LC-ωPBE-D3(BJ)/SMD//B3LYP-D4 predicts that aqueous-phase scission of the gallium–nitrogen bond in Ga(OH)₂(H₂O)-NH₂ (a molecular model for GaN) by HBr (3 further explicit waters, etchant at 1 mol/L, its parts already together, a path on which the metal first binds the new group) (remark: this method missed its lab check; includes the metal's uptake of water; the metal may hold too few waters) has a G(reactant complex) − G(separated reactants) at 25 °C of -16.7 kJ mol⁻¹, a first transition-state free energy referenced to the reactants at infinite separation (gallium–bromine bond formation, 25 °C) of -8.9 kJ mol⁻¹, a Gibbs free energy of the intermediate (bond intact, new non-water ligand on the metal) relative to the separated reactants at 25 °C of -23.9 kJ mol⁻¹, a ΔG‡(TS2) with respect to the separated reactants for Ga–N bond scission at 25 °C of 19.9 kJ mol⁻¹ and a ΔG_PC relative to isolated reactants (T = 25 °C) of -27.9 kJ mol⁻¹. ωB97X-D3(BJ) gives gaseous Mn(EtCp)2 (name: bis(ethylcyclopentadienyl)manganese) (remark: a ground state's spin is unsure) a net Hirshfeld charge on the Mn atom of 0.09 e, a Hirshfeld charge on each ethylcyclopentadienyl ligand of -0.05 e, a Hirshfeld spin on Mn of 0.96 and a Hirshfeld spin population on each ethylcyclopentadienyl ligand of 0.02. transition-state theory on HSE06-D3(BJ)//r2SCAN+rVV10 gives the reaction C-H* + RuO4 → C-(RuO4·H)* on a-SiO₂ (4.1 Si-CH₃/nm²) (1.45 nm² cell, gas at 10 Pa) (remark: r2SCAN+rVV10 missed its lab check on sticking probabilities; a lower, reacted state exists; may include the release of crowding strain; one patch of a glass that a learned potential made; the product can fall back, so it assumes a further step that takes 1 s; the slab may have a lower form) a log₁₀ of the net reaction rate per surface site (s⁻¹) at 150 °C, side reactions ignored of -7.3, a log₁₀ of the net reaction rate per surface site (s⁻¹) at 250 °C, side reactions ignored of -5.8, a log₁₀ of the net reaction rate per surface site (s⁻¹) at 350 °C, side reactions ignored of -4.8 and a log₁₀ of the net reaction rate per surface site (s⁻¹) at 450 °C, side reactions ignored of -4.1. ωB97M-V//ωB97X-D3(BJ) gives the gas-phase dissociative electron attachment e⁻ + GeBr2I → GeBrI + Br⁻ (remark: not checked against measurements) an E_th (thermochemical, 0 K) of -1.75 eV. HSE06 ΔSCF gives a Ge atom (bonded to 3 O at 1.72 to 1.95 Å and 1 Ge at 2.44 Å; 0.0 Å from the defect's centre; 0.2 Å into the amorphous GeO2 from the interface) at a Ge dangling bond (backed by two O and one Ge) (charge +1; 0.2 Å into the amorphous GeO2 from the interface) in a stack of Ge(001) with an overlayer of GeO₂ (model 2) (remark: atoms' shifts narrowly missed their lab check; one small model of the interface; includes this model's interface dipole) a germanium 2p core-electron binding energy relative to its average inside the Ge with the defect absent of 1.93 eV. DFT-HSE06 predicts that B on Si's site next to N on Si's site in diamond cubic Si (Fd-3m) (charge -1, spin 1/2, about C3v symmetry, nucleus: N with 3 Si at 1.83 to 1.84 Å, part of the defect, 3.48 Å from the atom with the most spin) (remark: sensitive to the k-mesh) has a ¹⁴N A-tensor eigenvalue of smallest magnitude of 27.0 MHz, a ¹⁴N principal hyperfine coupling constant (middle by magnitude) of 27.0 MHz, an A(¹⁴N) principal value (largest in magnitude) of 27.8 MHz and a core spin-polarisation contribution to the ¹⁴N Fermi contact term of 0.48 MHz. HSE06-D3(BJ)//r2SCAN+rVV10 gives the reaction O-H* + Ru(EtCp)2 → O-Ru(EtCp)* + EtCpH (Ru(EtCp)2 = bis(ethylcyclopentadienyl)ruthenium) at a full inhibitor layer of butanethiol (bound by BuSH + OH* → C4H9S* + H2O; 5.2 per nm²) on non-crystalline InGaZnO₄ with 6.9 surface OH groups per square nanometer (1.16 nm² cell) (remark: not checked against measurements; from a constrained structure, not a true saddle; one patch of a glass that a learned potential made; the slab has a lower form) an E_TS relative to the separated reactants of 6.01 eV, an E_TS − E_IS, with the adsorbed state as initial state (IS) of 6.73 eV and an E_TS(inhibited) − E_TS(uninhibited), each at its best site of 5.29 eV. PBEsol on rescaled r2SCAN geometries (VASP) gives gallium on an aluminum site at a coherent twin boundary (CTB) on (111) in Al (Fm-3m) (relative to its site in the bulk) (remark: not checked against measurements) a site energy at 0.0 Å from the fault center (hexagonal stacking) of -0.029 eV and an E_site at d = 2.3 Å from the fault center (cubic layer) of -0.001 eV. DFT-r2SCAN gives Y–Si co-doped polar o-phase HfO₂ (Pca2_1) with Y on 6.25% and Si on 3.12% of cation sites, compensated by vacancies on 1.56% of O sites (stress-free, one quasi-random Hf29Y2SiO63 cell, uniform polarization reversal with the polar and spacer layers swapping roles) (remark: not checked against measurements; includes an atom's hop to another site) a relative energy of the reversed state (initial state = 0, dopants not redistributed) of 23.7 meV per formula unit and a half the switched polarization along c of 42.3 μC/cm2. rev-vdW-DF2 on r2SCAN+rVV10 geometries gives one Zn atom on free-standing pristine monolayer 1H-MoSe2 (remark: the same calculation in r2SCAN+rVV10 missed its lab check) a binding energy at the global-minimum site with respect to the free atom, positive if bound of 0.15 eV and an E_TS (through-sheet penetration, free atom = 0) of 3.63 eV. HSE06 on r2SCAN+rVV10 geometries predicts that 180° domain wall on (010) in ferroelectric orthorhombic Pca2_1 Hf₀.₅Zr₀.₅O₂ with La substituted for Hf at the wall (with the tetragonal pattern kept and the polar layers in register, cations ordered in planes that alternate along c, at +1% biaxial strain across the polar axis, charge -1, defect at (0, 0, 0) of the non-polar parent's cell, one defect per 53 Å² of wall, wall moving with oxygen staying in its cation tetrahedron) (remark: not checked against measurements) has an E_b of the pristine domain wall (same wall area) of 0.206 eV. DFT-PBEsol gives wurtzite-type GaN with calcium substituted on 8.33% and tantalum on 4.17% of the cation sites (stress-free, one quasi-random Ga42Ca4Ta2N48 cell) (remark: not checked against measurements) a unit-cell dimension a of 3.244 Å and a unit-cell dimension along the c axis of 5.230 Å. harmonic transition-state theory on RPBE//rev-vdW-DF2 gives the reaction AlH3(N(CH3)3)* → AlH2(N(CH3)3)* + H* on Al-terminated RuAl(100) precovered with 1.9 tmm per nm² (1.07 nm² cell, tmm: trimethylenemethane) (remark: may be too fast, as any rise to the separated fragments isn't counted) a log10 k_fwd (s⁻¹) at 200 °C of 2.0, a log10 k_fwd (s⁻¹) at 300 °C of 3.9, a log10 k_fwd (s⁻¹) at 400 °C of 5.3 and a log10 γ (reaction probability per gas-phase collision with the surface, no blocking by the layer, 300 °C) of -5.7. binary-encounter-Bethe (BEB) theory on Hartree-Fock orbitals with an ωB97M-V threshold gives gaseous AuCl(C2H4) (name: chloro(ethylene)gold) (remark: not checked against measurements; Hartree-Fock's electronic state may differ from DFT's) a total ionisation cross section σ_ion for 70 eV electrons of 14.0 Å², a total ionisation cross section σ_ion for 100 eV electrons of 13.7 Å², a total ionisation cross section σ_ion for 200 eV electrons of 11.0 Å², a total ionisation cross section σ_ion for 500 eV electrons of 6.51 Å² and a total ionisation cross section σ_ion for 1000 eV electrons of 3.97 Å². PBE0-D3(BJ)//ωB97X-D3(BJ) predicts that the gas-phase dissociation BH2(SiMe3) → BH(SiMe3) + H (remark: not checked against measurements) has a bond cleavage energy at 0 K of 4.11 eV. rev-vdW-DF2 predicts that WOCl* → WCl* + O* on W(110) (remark: this method missed its lab check) has an activation energy from the adsorbed reactant of 1.02 eV. optB88-vdW//rev-vdW-DF2 gives SiF₂I(a) → SiF₂(a) + I(a) on the Si-terminated (110) face of Mo₃Si (remark: the same calculation in rev-vdW-DF2 missed its lab check) an activation energy from the adsorbed reactant of 0.25 eV. r2SCAN+rVV10 predicts that Hf(OEt)4 adsorbed on bare Ru(0001) (coverage 0.63 per nm², intact) has a shortest bond length between an Hf atom of the adsorbate and an Ru atom of the surface of 2.61 Å, a shortest bond length between an O atom of the adsorbate and an Ru atom of the surface of 2.13 Å, a largest Hf-O bond length change, adsorbed minus free molecule of 0.195 Å, a largest C-O bond length change, adsorbed minus free molecule of 0.025 Å and a largest C-H bond length change, adsorbed minus free molecule of 0.011 Å. r2SCAN+rVV10//rev-vdW-DF2 predicts that PdF₃ (R-3c) (remark: not checked against measurements; counts from a falsely ferromagnetic state of an element; open d shells are described poorly without a U) has an enthalpy of formation at 298 K from solid Pd and F₂ gas at 1 bar (harmonic approximation) of -1.476 eV per atom. PBE0-D3(BJ)//ωB97X-D3(BJ) predicts that the gas-phase protolysis WCl6 + HI → WCl5I + HCl (remark: the same calculation in ωB97M-V missed its lab check on transition metals' reaction enthalpies) has a ΔH_r(T = 298 K) of 5.6 kJ mol⁻¹. HSE06-D3(BJ)//r2SCAN+rVV10 predicts that the reaction O-H* + MoCl5 → O-MoCl4* + HCl at a full inhibitor layer of acetylacetone (enol) (bound by Hacac + OH* → C5H7O2* + H2O; 3.0 per nm²) on hydroxylated m-ZrO₂(-111), bridging OH coverage 4.5 nm⁻² (1.33 nm² cell) (remark: not checked against measurements; an unconfirmed saddle) has an E_TS relative to the separated reactants of 1.02 eV and an E_TS(inhibited) − E_TS(uninhibited), each at its best site of 3.46 eV. PBE0-D3(BJ) predicts that the gas-phase reaction SnH3(vinyl) → SnH3 + vinyl (remark: not checked against measurements) has a bond-breaking enthalpy at 298 K of 305.8 kJ mol⁻¹ and an entropy change of the reaction at 298 K and 1 bar of 161 J/(mol K). r2SCAN+rVV10 gives the reaction Si-O + HF → Si-F + H-O of one molecule with one Si-O bond in non-crystalline SiOₓ of composition x = 1.5 (Si₄₄O₆₆ cell) (at one 1.66 Å bond picked for a low transition state, with the attacked Si bonded to 3 O and 1 Si, and the leaving O to 2 Si at an angle of 121° to the bond, before the molecule comes) (remark: the glass is a bond-switching model) a Bader effective charge of the Si being attacked of 2.34 e and an AIM charge on the departing oxygen atom of -1.63 e. DFT-HSE06 gives an O vacancy near the interface of HfO₂/SiO₂ on Si(001) (0.1 Å into the amorphous HfO2 from interface 2, the first interface of SiO2 with HfO2, at a site bonded to 2 Hf + 1 Si) (remark: one site in one model; one charge is only metastable; the glass itself may hold the carrier; a nearby site is lower; a lower state of another sort isn't counted; the defect moves or rebonds away from this site; not converged with the cell's size; this method missed its lab check; includes rebonding) a configuration coordinate displacement ΔQ for the +1/0 transition of 23.8 amu^½ Å.